DFT results

Q: What does transition-state theory on optB88-vdW//r2SCAN+rVV10 give for tetrakis(dimethylamido)hafnium adsorbed on a full inhibitor layer of ethanol (bound by EtOH + OH* → C2H5O* + H2O; 5.9 per nm²) on amorphous HfO2 with 6.7 OH per nm² (1.19 nm² cell) (remark: not checked against measurements; one patch of a glass that a learned potential made; with estimated vibrations)?
A: The Arrhenius activation energy of molecular desorption at 250 °C is 0.98 eV, the log10 of the rate coefficient for molecular desorption in s⁻¹ at 150 °C is 7.4, the log10 of the rate coefficient for molecular desorption in s⁻¹ at 250 °C is 9.7 and the log10 of the rate coefficient for molecular desorption in s⁻¹ at 350 °C is 11.2.

Task: estimate the r2SCAN+rVV10//rev-vdW-DF2 result for the elementary step C2H5* + * → CH3CH* + H* on Rh(211) (remark: not checked against measurements; the slab's lower magnetic state isn't used).
Answer: energy of reaction with all species adsorbed separately -0.23 eV

Q: What does RPBE//r2SCAN+rVV10 give for the Pt(111) surface carrying 7.5 adsorbed hydrogen atoms per nm², with no termination before adsorption (0.80 nm² cell) (remark: r2SCAN+rVV10 missed its lab check on level shifts; r2SCAN+rVV10's magnetism here may be an artefact)?
A: The electron work function is 5.26 eV and the change in surface work function compared with the surface before modification is -0.24 eV.

Q: What does scalar-relativistic PBE0 give for the beryllium–cadmium neutral-atom pair in isolation (lowest electronic state found, head-on collision, by centre-of-mass energy) (remark: not checked against measurements)?
A: The distance of closest approach at 1000 eV is 0.3631 Å and the distance of closest approach at 3000 eV is 0.2257 Å.

Task: estimate the CCSD(T)//ωB97X-D3(BJ) result for the gas-phase dissociative electron attachment e⁻ + AlH(tBu) → AlH + tBu⁻ (remark: not checked against measurements).
Answer: thermochemical threshold at 0 K 1.42 eV

Q: What does ωB97M-V//ωB97X-D3(BJ) give for gaseous BCl(NMe2)2 (name: chlorobis(dimethylamino)borane) (remark: not checked against measurements)?
A: The IP_ad is 7.97 eV.

Q: What does PW6B95-D3(BJ)//ωB97X-D3(BJ) give for the product complex of the gas-phase ligand exchange Sc(N(CH3)2)3 + AlH3 → ScH(N(CH3)2)2 + AlH2(N(CH3)2) (singlet) (remark: not checked against measurements)?
A: The ΔH(298 K) relative to separated reactants is -235.4 kJ mol⁻¹.

Q: What does DFT-PBEsol give for a cluster of 4 Ru atoms on adsorbate-free tetragonal W2N(001) isostructural with β-Mo2N (unreacted with the surface) (remark: the same calculation in r2SCAN+rVV10 missed its lab check; rests on an intact structure that is metastable against reacting with the surface; the surface is metastable, as it has a lower form)?
A: The energy of the heaped or upright form less the flat-lying form is 0.98 eV.

Task: estimate the r2SCAN+rVV10 on r2SCAN geometries result for one impact of a neutral 15 eV Ar atom on Ru(0001) without adsorbates (incident along the normal, aimed at a point 0.1 Å from the highest Ru atom, on a line that passes 0.10 Å from Ru at the top and 1.48 Å from Ru 2.0 Å below the top, slab at 0 K, at the moment of the greatest force on the projectile) (remark: not checked against measurements; one trajectory, not a mean).
Answer: relative potential energy (reference: substrate at rest, projectile far from the surface) 11.24 eV

Q: What does rev-vdW-DF2 give for the reaction Ir(hfac)* → Ir* + hfac* on Ir(111) (hfac: hexafluoroacetylacetonate) (remark: this method missed its lab check; the barrier may be too low, as DFT didn't follow the whole path; DFT didn't follow the whole path)?
A: The energy barrier for the surface reaction from the adsorbed initial state is 1.36 eV.

Q: What does r2SCAN-D4//ωB97X-D3(BJ) give for the gas-phase dissociative ionization e⁻ + ZnCl(iPr-amd) → Zn(iPr-amd) + Cl⁺ + 2 e⁻ (iPr-amd: N,N'-diisopropylacetamidinato) (remark: not checked against measurements)?
A: The thermochemical threshold at 0 K is 17.69 eV.

Q: What does r2SCAN + transition-state theory with r2SCAN vibrations give for Lu-Si divacancy in LuSi (space group Cmcm) (remark: this method missed its lab check on diffusion in compounds; a lower path may exist)?
A: The log10 D_d ∥ a (defect diffusivity in cm²/s, T = 300 °C) is -17.6.

Task: estimate the PBEsol on r2SCAN geometries result for an extra Cu atom in amorphous Ta36Si14N50 (relaxed from the largest voids, mean over sites) (remark: the same calculation in r2SCAN missed its lab check; a learned potential made the glass; other atoms move most in some hops; some hops end in hardly any well; the glass settled further at some sites; single hops understate the barrier to diffusion).
Answer: activation energy of the lowest-barrier elementary jump 0.95 eV and insertion energy at the transition state of the easiest hop, with respect to bulk Cu 1.45 eV

Q: What does r2SCAN+rVV10 give for gallium-doped ZrO2 in the polar Pca2_1 phase, Ga on 6.25% of cation sites with compensating V_O on 1.56% of O sites ((111) film at +3% biaxial strain, one quasi-random Zr30Ga2O63 cell) (remark: the polar phase is strongly distorted)?
A: The average Born effective charge of Ga is 3.50 e, the average Born effective charge of Zr is 5.32 e and the average Born effective charge of O is -2.64 e.

Q: What does HSE06 on r2SCAN geometries give for an O atom (neighbours In at 2.09 Å (which has 6 O), In at 2.09 Å (5 O), In at 2.23 Å (5 O); 3.59 Å from the defect) at an O vacancy (charge +2; the missing O was bonded to 3 In; nearest metals In at 2.5 Å, In at 2.9 Å, In at 3.2 Å, In at 3.6 Å and In at 3.8 Å) in non-crystalline In2O3 (remark: such values missed their lab check; a learned potential made the glass; includes a lasting rearrangement of the glass)?
A: The ¹⁷O NMR quadrupolar coupling parameter C_Q is 4.89 MHz and the electric field gradient asymmetry parameter is 0.30.

Task: estimate the r2SCAN with a full core hole result for an O atom (neighbours Ga at 1.96 Å (which has 5 O), In at 2.04 Å (5 O), In at 2.20 Å (5 O), In at 2.24 Å (6 O)) in amorphous In-Ga-Zn oxide (In:Ga:Zn = 3:1:2) (defect-free, quenched sample 4, rearranged to a lower form, 1 eV broadening, energy scale calibrated to ZnO's measured peak) (remark: such values missed their lab check; a learned potential made the glass).
Answer: oxygen K-edge photoabsorption onset (defined by σ reaching 0.25 Mb) 532.02 eV, E_centroid (O K-edge XAS, 528–548 eV) 538.50 eV, energy position of peak 1 of 2 in the O K-edge X-ray absorption near-edge structure 535.3 eV and position of the 2nd of 2 oxygen K-edge absorption peaks 537.5 eV